Simulation summary

Task: estimate the r²SCAN result for the (80-1) surface of LaMg3Zn2 [C2/m] (ending in LaMgZn over Mg4Zn2).
Answer: displacement of surface magnesium atoms away from the middle of the slab -0.13 angstrom, displacement of surface zinc atoms away from the middle of the slab -0.30 angstrom and displacement of surface lanthanum atoms away from the middle of the slab -0.37 angstrom